Ce2O3 in P-3m1
functional: r2SCAN+U
calculated electronic band gap: 1.33 eV
lab value: band gap = 2.4 eV

V₂Cr₃Si in P3̄m1, no. 164
functional: r2SCAN meta-GGA
formation enthalpy: -0.18 eV per atom

Nb₃N in C222₁, no. 20
functional: DFT (PBEsol)
shear modulus of elasticity: 71 GPa
E: 192 GPa

Cu2CoSbO5 in P21/c
functional: r2SCAN+U+rVV10
calculated electronic band gap: 0.22 eV

La₂Mg₂Te₅ in P4̄m2, no. 115
functional: r2SCAN+rVV10
net magnetic moment μ: 0.00 μ_B/atom

Zn₂FeScO₅(101̄2) in P6₃/mmc, no. 194
functional: r2SCAN+U
surface formation energy: 1.44 J/m²

FrFe2Cl7 in P2/c
functional: r2SCAN+U
formation enthalpy: -1.32 eV per atom

CuBeO₂ in P4₂/mmc, no. 131
functional: r2SCAN+U+rVV10
shear modulus of elasticity: 66 GPa
E: 178 GPa

CaNiN(101) in P4₂/mmc, no. 131, spin-restricted
functional: DFT (PBEsol)
surface formation energy: 1.47 J/m²

MnPo₂ in Pa3̄, no. 205
functional: r2SCAN+rVV10
site magnetic moment (max.): 4.37 μ_B
volume magnetization μ0M: 0.00 T
abs((N_↑ − N_↓)/(N_↑ + N_↓)) at EF: 0.00 %
ferromagnetic stabilization energy relative to the lowest competing magnetic order: -102 meV per magnetic atom

Sc₂Ir₅AlB₂ in Cmmm, no. 65
functional: r2SCAN meta-GGA
D_calc: 13.45 g/cm3
energy above the lowest-energy combination of other phases: 250 meV atom⁻¹
cohesive energy (E_coh): 6.72 eV per atom
density of states at the Fermi energy: 0.14 per eV per atom

HfTi8PbSi2C6 in P-3m1, plane: (0 0 1), along: 1 0 0
functional: r2SCAN meta-GGA
ideal shear strength on the (001) plane along the a axis: 2.0 GPa
critical shear strain γc at peak stress: 2 %